## ordered Sc$_{0.5}$In$_{0.5}$N (space group R-3m, No. 166), (11-20) surface, 8.1 Å film
GGA-PBEsol results
mean distance to the nearest neighbour: 2.177 Å
distance between the film's outermost nuclei: 6.529 Å
shortest distance between two atoms: 2.062 Å

## wurtzite aluminum phosphide, (10-10) surface, 10.0 Å film
r2SCAN+D3(BJ) results
electron affinity: 3.74 eV

## GeSi4C4Sn (space group Cm)
GGA-PBEsol results
lattice constant a: 5.648 Å
lattice constant b: 3.261 Å
lattice constant c: 14.26 Å

## RhSb$_{2}$Se$_{8}$ (space group P-1, No. 2)
GGA-PBE results
energy of formation: -0.12 eV/atom

## ordered Al$_{0.25}$In$_{0.5}$Ga$_{0.25}$P (space group P-42m, No. 111)
HSE06@PBE results
computed band gap: 2.01 eV
measured: Al0.25In0.5Ga0.25P (alloy, F-43m): band gap = 2.25 eV (disordered alloy, at direct-indirect crossover composition)

## Ga$_{6}$P$_{2}$NAs$_{3}$ (space group P31m, No. 157)
PET-OMat-S (machine-learned potential) results
volume: 20.4 Å³/atom

## indium monoselenide (space group R3m, No. 160), 2D sheet, 2 layers
PBE+D3(BJ) results
mean distance to the nearest neighbour: 2.656 Å
height between the outermost atoms: 13.70 Å
mean spacing of the layers: 8.324 Å

## Pb$_{2}$SnI$_{6}$ (space group P-3m1, No. 164), neutral Sn vacancy (V$_\text{Sn}$), 36-atom cell
r2SCANh results
computed widest gap near the Fermi level: 2.031 eV
computed gap between filled and empty levels: 0.000 eV
largest spin moment on one atom: 0.160 μB

## Hf2Ni8AsP3 (space group Amm2)
r²SCAN results
density: 9.687 g/cm³
mean distance to the nearest neighbour: 2.292 Å
lattice constant a: 3.570 Å
lattice constant b: 9.770 Å
lattice constant c: 9.775 Å
mean distance from As to its 6 nearest neighbours: 2.325 Å

## Sc2GaN3 (space group Immm)
SevenNet-0+D3(BJ) (machine-learned potential) results
energy of formation: -1.50 eV/atom

## PtSSe (space group P3m1, No. 156), neutral F interstitial (F$_\text{i}$), 24-atom cell
HSE06 results
computed widest gap near the Fermi level: 0.337 eV
computed gap between filled and empty levels: 0.000 eV

## ordered KCl$_{0.8}$Br$_{0.2}$ (space group R-3m, No. 166), Sr on the K site (Sr$_\text{K}$) (site 2 of 3), 6.67% Sr
GGA-PBE results
remark: doubtful: the moment doesn't fit the electron count, so bands are partly filled on this k-mesh
net spin moment of the cell: 0.528 μB
largest spin moment on one atom: 0.006 μB

## Nb$_{7}$W (space group Im-3m, No. 229)
GGA-PBEsol results
density: 10.07 g/cm³
mean distance to the nearest neighbour: 2.816 Å
lattice constant a: 6.504 Å
mean distance from Nb to its 8 nearest neighbours: 2.816 Å
mean distance from W to its 8 nearest neighbours: 2.816 Å

## boron nitride (space group P-6m2, No. 187), 2D sheet, 2 layers
HSE06 results
remark: doubtful
ionization energy: 6.62 eV

## ordered Sn$_{0.25}$Ge$_{0.5}$Si$_{0.25}$O$_{2}$ (space group P-1, No. 2)
rigid-ion Morse (force field) results
bulk modulus: 270 GPa

## ZrHfO4 (space group Pmmn), (010) surface, 7.1 Å film
HSE06@PBE results
ionization energy: 7.07 eV